DFT results

## Pb$_{2}$BiTaO$_{6}$ [Pmm2, #25]
LDA results
electron band mass: 0.51 m0